First-principles data

formula  symmetry  functional  result
Ba-Zn-Al compound Ba₂ZnAl₅  Cmcm  DFT (r2SCAN)  Bader volume averaged over Ba sites 27.3 Å³; Bader volume averaged over Zn sites 28.6 Å³; Bader volume averaged over Al sites 23.5 Å³
zirconium aluminum silicide (Zr₂Al₅Si)  Pbam  DFT (r2SCAN)  Bader volume averaged over Zr sites 15.8 Å³; Bader volume averaged over Al sites 16.2 Å³; Bader volume averaged over Si sites 21.9 Å³
manganese aluminum telluride (MnAl₂Te₄)  P4̄2m  r2SCAN+rVV10  Bader volume averaged over Mn sites 17.1 Å³; Bader volume averaged over Al sites 8.7 Å³; Bader volume averaged over Te sites 46.1 Å³
yttrium iridium boride (YIr₃B)  Pm3̄m  DFT (r2SCAN)  Bader volume averaged over Y sites 12.6 Å³; Bader volume averaged over Ir sites 18.6 Å³; Bader volume averaged over B sites 5.8 Å³
chromium manganese zinc nitride (Cr₂Mn₄Zn₃N₃)  C2/c  DFT (r2SCAN)  Bader volume averaged over Cr sites 10.5 Å³; Bader volume averaged over Mn sites 10.8 Å³; Bader volume averaged over Zn sites 16.1 Å³; Bader volume averaged over N sites 9.9 Å³
ZnTlAsSe₃  P2₁/m  r2SCAN+rVV10  Bader volume averaged over Tl sites 30.0 Å³; Bader volume averaged over Zn sites 13.4 Å³; Bader volume averaged over As sites 17.9 Å³; Bader volume averaged over Se sites 30.3 Å³
sodium protactinium uranium selenide (Na₃PaU₂Se₆)  C2/m  r2SCAN+rVV10  Bader volume averaged over Na sites 9.4 Å³; Bader volume averaged over Pa sites 22.3 Å³; Bader volume averaged over U sites 22.6 Å³; Bader volume averaged over Se sites 35.9 Å³
La2Pd3Ga4Al  P-4m2  DFT (r2SCAN)  Bader volume averaged over La sites 22.1 Å³; Bader volume averaged over Pd sites 22.4 Å³; Bader volume averaged over Ga sites 18.4 Å³; Bader volume averaged over Al sites 12.7 Å³
europium copper phosphide (EuCu₄P₃)  P4/mmm  DFT (r2SCAN)  Bader volume averaged over Eu sites 17.3 Å³; Bader volume averaged over Cu sites 12.2 Å³; Bader volume averaged over P sites 17.8 Å³
anatase-type TaON  -  DFT (r2SCAN)  Bader volume averaged over Ta sites 9.8 Å³; Bader volume averaged over O sites 14.0 Å³; Bader volume averaged over N sites 15.4 Å³
Ba-Cu compound BaCu₃  Pmmn  DFT (r2SCAN)  Bader volume averaged over Ba sites 29.9 Å³; Bader volume averaged over Cu sites 18.4 Å³
calcium silver germanide (CaAg₄Ge₂)  Cmmm  DFT (r2SCAN)  Bader volume averaged over Ca sites 14.6 Å³; Bader volume averaged over Ag sites 19.5 Å³; Bader volume averaged over Ge sites 22.0 Å³
RhPt3B  Immm  DFT (r2SCAN)  Bader volume averaged over Rh sites 14.2 Å³; Bader volume averaged over Pt sites 16.4 Å³; Bader volume averaged over B sites 5.2 Å³
B₄C  Cm  DFT (r2SCAN)  Bader volume averaged over B sites 5.7 Å³; Bader volume averaged over C sites 13.3 Å³
lithium copper gallium germanide (Li₄Cu₂GaGe)  P4̄m2  DFT (r2SCAN)  Bader volume averaged over Li sites 3.4 Å³; Bader volume averaged over Cu sites 20.0 Å³; Bader volume averaged over Ga sites 24.4 Å³; Bader volume averaged over Ge sites 26.4 Å³
CaY2Si2  P4/mbm  DFT (r2SCAN)  Bader volume averaged over Ca sites 14.6 Å³; Bader volume averaged over Y sites 19.8 Å³; Bader volume averaged over Si sites 31.7 Å³
Ni3Fe(PO4)4  Pm  r2SCAN+U  Bader volume averaged over Ni sites 8.2 Å³; Bader volume averaged over Fe sites 7.6 Å³; Bader volume averaged over P sites 2.8 Å³; Bader volume averaged over O sites 13.5 Å³
FeAgZn6  P4/mmm  DFT (r2SCAN)  Bader volume averaged over Fe sites 13.1 Å³; Bader volume averaged over Ag sites 17.4 Å³; Bader volume averaged over Zn sites 13.5 Å³
LaAuAsF  P4/nmm  DFT (r2SCAN)  Bader volume averaged over La sites 19.9 Å³; Bader volume averaged over Au sites 20.3 Å³; Bader volume averaged over As sites 23.0 Å³; Bader volume averaged over F sites 12.8 Å³
barium zinc manganese fluoride (BaZnMnF₇)  P2₁/c  r2SCAN+U  Bader volume averaged over Ba sites 23.5 Å³; Bader volume averaged over Zn sites 8.6 Å³; Bader volume averaged over Mn sites 7.6 Å³; Bader volume averaged over F sites 13.3 Å³
cesium strontium neptunium oxide (CsSrNp₂O₇)  C2/m  r2SCAN+U  Bader volume averaged over Cs sites 38.5 Å³; Bader volume averaged over Sr sites 16.8 Å³; Bader volume averaged over Np sites 15.1 Å³; Bader volume averaged over O sites 16.2 Å³
cadmium chromium protactinium oxide (CdCr₂PaO₈)  I4̄m2  r2SCAN+U  Bader volume averaged over Cd sites 13.3 Å³; Bader volume averaged over Cr sites 8.0 Å³; Bader volume averaged over Pa sites 14.9 Å³; Bader volume averaged over O sites 14.2 Å³
Mg2Ru5GeSi2  P4/mbm  DFT (r2SCAN)  Bader volume averaged over Mg sites 5.6 Å³; Bader volume averaged over Ru sites 19.8 Å³; Bader volume averaged over Ge sites 13.0 Å³; Bader volume averaged over Si sites 10.7 Å³
Sc-Mg-Pt-In compound Sc₂MgPt₄In  P4/mmm  DFT (r2SCAN)  Bader volume averaged over Sc sites 9.8 Å³; Bader volume averaged over Mg sites 5.3 Å³; Bader volume averaged over Pt sites 24.1 Å³; Bader volume averaged over In sites 15.3 Å³